Simulation summary

According to rev-vdW-DF2 with spin-orbit coupling, an antiparallel bilayer of MoSe2 on WSe2 in AbA CbC stacking (sites lettered from the bottom, anions in capitals, strained to a common lattice, doped by two symmetric gates, carriers at 300 K, atoms held fixed) (remark: not checked against measurements) has an electronic free energy relative to AbA BaB stacking with 3×10¹³ holes per cm² of 25.35 meV per unit cell, an electronic free energy relative to AbA BaB stacking with 1×10¹³ holes per cm² of 25.20 meV per unit cell, an electronic free energy relative to AbA BaB stacking with 0.3×10¹³ holes per cm² of 25.23 meV per unit cell, an electronic free energy relative to AbA BaB stacking with no carriers of 25.26 meV per unit cell, an electronic free energy relative to AbA BaB stacking with 0.3×10¹³ electrons per cm² of 25.38 meV per unit cell and an electronic free energy relative to AbA BaB stacking with 1×10¹³ electrons per cm² of 25.64 meV per unit cell.
At the r²SCAN level, sodium zinc antimonide (NaZnSb) in P4/nmm, tetragonal (at the r2SCAN equilibrium geometry) (remark: it has a gap, or nearly one, in some functional, so may be no metal) shows a product of bulk resistivity and electron mean free path for current along a, with constant mean free path of 106 ×10⁻¹⁶ Ω m², a ρλ along the c axis at constant λ of 640 ×10⁻¹⁶ Ω m² and a ρλ (constant λ, from direction-averaged σ) of 147 ×10⁻¹⁶ Ω m².
According to PBEsol on rescaled r²SCAN geometries, a free-standing 0.61 nm diameter [100] nanowire of NbP in I41md (6 atoms per repeat, as Nb3P3, 300 K, current along the wire) (remark: not checked against measurements) has a ballistic conductance at -0.2 eV relative to the Fermi level of 5.00 G₀, a ballistic conductance at -0.1 eV relative to the Fermi level of 4.93 G₀, a ballistic conductance at +0.1 eV relative to the Fermi level of 4.99 G₀ and a ballistic conductance at +0.2 eV relative to the Fermi level of 4.78 G₀.
According to r²SCAN, an O atom (bonded to 2 Ga and 1 Zn at 1.83 to 1.90 Å) in amorphous indium gallium zinc oxide with an atomic ratio of In:Ga:Zn = 1:2:1 (melt-quench model no. 4, without defects) (remark: such values missed their lab check; a learned potential made the glass) has a ¹⁷O quadrupole coupling C_Q (eQV_zz/h) of 5.57 MHz and a quadrupole asymmetry parameter η of 0.21.
At the HSE level, a Si dangling bond (backed by three Si, a centre of the Pb family) with P in place of the Si near the interface of Si₄O₅N₂ on (001)-oriented Si (0.9 Å from interface 1 on the Si side) (remark: one site in one model; shallow levels aren't counted) shows a stable charge state throughout the Si band gap of 0.00 e.
At the r²SCAN+rVV10 level, an unsupported 7-cation-layer (011) slab cleaved from ferroelectric o-ZrO₂ (Pca21) (polar c axis, bare surfaces) (remark: not checked against measurements; it may have no barrier to the lower form; only metastable) shows a cation-plane spacing d(1–2), numbered inwards from the face at the positive end of the polarisation of 1.358 Å, a cation-plane spacing d(2–3), numbered inwards from the face at the positive end of the polarisation of 2.047 Å, a cation-plane spacing d(3–4), numbered inwards from the face at the positive end of the polarisation of 1.760 Å, a cation-plane spacing d(4–5), numbered inwards from the face at the positive end of the polarisation of 1.759 Å, a cation-plane spacing d(5–6), numbered inwards from the face at the positive end of the polarisation of 1.956 Å and a cation-plane spacing d(6–7), numbered inwards from the face at the positive end of the polarisation of 1.511 Å.
At the ωB97X-D3(BJ) level, the gas-phase reaction Al(CH3)3 + Si(OH)(OSiH3)3 → Al(OSi(OSiH3)3)(CH3)2 + CH4 (second reactant: a molecular model of a lone silanol; surface modeled: silica) shows a new H–C bond length in the second product of 1.10 Å and a BO_Mayer(H–C) of the new bond in product 2 of 1.00.
According to harmonic transition-state theory on RPBE//rev-vdW-DF2, the reaction RhH(PF3)* → Rh(PF3)* + H* on Rh(111) (remark: a ligand is bound by another atom than usual) has a log10 k_fwd (s⁻¹) at 200 °C of 13.0, a log10 k_fwd (s⁻¹) at 300 °C of 13.1 and a log10 k_fwd (s⁻¹) at 400 °C of 13.1.
At the r²SCAN+rVV10 level, the reaction SiMe2(NMe2)2 → SiMe2(NMe2)* + NMe2* (SiMe2(NMe2)2 = bis(dimethylamino)dimethylsilane) on bare cobalt(0001) (0.84 nm² supercell) (remark: not checked against measurements) shows a ΔE_rxn (separated reactants → adsorbed products, surface annealed) of -1.49 eV.
At the transition-state theory on rev-vdW-DF2//r²SCAN+rVV10 level, the reaction acetone → C3H5O* + H* (by C-H scission) on bare ruthenium(0001) (1.01 nm² periodic slab, gas held at 10 Pa) (remark: this method missed its lab check on sticking probabilities) shows an activation energy for reaction out of the adsorbed state from the Arrhenius equation at 250 °C of 0.29 eV, a common logarithm of the forward reaction rate coefficient (per second, from the adsorbed state) at 250 °C of 10.1, a log10 k_r (reverse reaction, k_r in s⁻¹) at 250 °C of 3.7 and a log10 of the reaction probability at 250 °C of 0.0.
At the ωB97M-V//ωB97X-D3(BJ) level, gaseous Co(C2H4)2⁻ (triplet, anion of: bis(ethylene)cobalt) (remark: the singlet is spin-contaminated, so the true gap is probably about twice this) shows an electronic energy of the singlet state with respect to the triplet state of 0.27 eV.
According to PBEsol ΔSCF on HSE06 geometries, an O atom (bonded to 2 Si at 1.62 to 1.71 Å with an angle of 148°; 1.7 Å from the defect's centre; at the Si/SiO2 interface at the channel's lower face) at a Si dangling bond (backed by two Si and one O) (charge -1; at the Si/SiO2 interface at the channel's lower face) in a stack of HfO₂/N-incorporated SiO₂ on (001) silicon (remark: atoms' shifts narrowly missed their lab check; one small model of the interface) has a ΔBE (O 1s, same atom, with defect minus without) of -0.93 eV, an initial-state component of the O 1s CLS vs. the same atom in the defect-free cell of -0.76 eV and a ΔE_B^final(O 1s), screening term only, vs. the same atom without the defect of -0.17 eV.